r²SCAN gives Sr4ZnIn (space group P4/mmm) a resistivity times mean free path along worst axis of 66.3 ×10⁻¹⁶ Ω m².

r²SCAN predicts that La2 N4 Y3 (space group C2/m) has a resistivity times mean free path along worst axis of 57.3 ×10⁻¹⁶ Ω m².